First-principles data

BVS$_4$ (I$\bar{4}$, tetragonal), titanium replacing vanadium ($\mathrm{Ti_{V}}$), 1 in 5 by GGA-PBEsol (remark: doubtful: the moment doesn't fit the electron count, so bands are partly filled on this k-mesh) → total magnetic moment per cell 0.779 μ_B, maximum local spin moment 0.038 μ_B
Sn3S4Se2, neutral Se-on-S antisite (site 3 of 4) in a sheet, 27-atom cell by GGA-PBEsol (remark: doubtful) → ionization potential 6.1 eV
InGa$_3$Te$_4$ (P3m1, trigonal), chlorine replacing tellurium ($\mathrm{Cl_{Te}}$) (site 2 of 4), 6.25% Cl by PBE+rVV10L (remark: doubtful: the moment doesn't fit the electron count, so bands are partly filled on this k-mesh) → total magnetic moment per cell 0.696 μ_B, maximum local spin moment 0.057 μ_B
Ga$_2$AlSb$_3$ (Cm, monoclinic), neutral antimony-site vacancy ($\mathrm{V_{Sb}}$) (next to 1 Al and 3 Ga), 30-atom cell, from the pure elements by GGA-PBEsol (remark: doubtful) → formation enthalpy 2.9 eV
FeW$_3$ (Fm$\bar{3}$m, cubic) by EAM (force field) → K$_0$ 253 GPa
LiMnAs (P4/nmm), (100) surface, 3.8 Å film by GGA-PBEsol (remark: not the ground state) → mean distance to the closest neighbouring atom 2.391 Å, slab thickness d between the centres of the outermost atoms 2.308 Å, min. internuclear distance 2.321 Å
CoAg (P63/mmc) by GGA-PBEsol → longitudinal sound speed in the polycrystalline material 4.796 km s⁻¹, shear sound speed (polycrystalline) 2.366 km s⁻¹, elastic-constant Debye temperature T$_D$ 330.3 K
NiCoPtAl$_3$ (P4mm, tetragonal) by GGA-PBE → ΔE$_f$ -0.7 eV per atom